Simulation summary

| compound | symmetry | theory | mixing energy relative to In3GaNAs3 and In3GaPAs3 in the Cm structure [meV/atom] |
|---|---|---|---|
| In6Ga2PNAs6 | P1 | r2SCAN | 6.642 |